r2SCAN gives ordered Zr₀.₇₅Ti₀.₂₅As in #156 an enthalpy of formation of -1.3 eV atom⁻¹.

TM gives Ta₂Mo₄B₃C in #38 an enthalpy of formation of -0.3 eV atom⁻¹.

MS-PBEl predicts that mercury thallium sulfide (HgTl₄S₂) in #2 (remark: doubtful: it includes the strain energy of another functional's geometry) has an enthalpy of formation of -0.2 eV atom⁻¹.

HSE06 gives lanthanum iridium germanide (LaIr₂Ge) in #141 an enthalpy of formation of -0.9 eV atom⁻¹.

LDA predicts that ScNbRuRh in F-43m (remark: doubtful: it includes the strain energy of another functional's geometry) has an enthalpy of formation of -0.5 eV atom⁻¹.

SevenNet-0 (machine-learned potential) gives intermetallic PdNi₃In₆ in #156 an enthalpy of formation of -0.2 eV atom⁻¹.

r2SCAN gives zirconium titanium nitride (Zr₅TiN₆) in #174 an enthalpy of formation of -1.6 eV atom⁻¹.

MACE-MPA-0 (machine-learned potential) gives TlGaSe2 in I4/mcm an enthalpy of formation of -0.6 eV atom⁻¹.

r2SCAN gives HfTi2Co2Li3 in Ama2 an enthalpy of formation of 0.0 eV atom⁻¹.

r2SCAN gives LaRuGe in P4/nmm an enthalpy of formation of -0.7 eV atom⁻¹.

PBEsol gives Ba₄Zn₂As₂BiSb in #6 an enthalpy of formation of -0.9 eV atom⁻¹.

r2SCAN gives Y2CuTe in Cmcm an enthalpy of formation of -0.9 eV atom⁻¹.